DFT results

compound; symmetry; method; ε′(633 nm); absorptive part ε2 of the complex permittivity for 633 nm light
TlPdTe; C2/m; r2SCAN+rVV10; 8.2; 19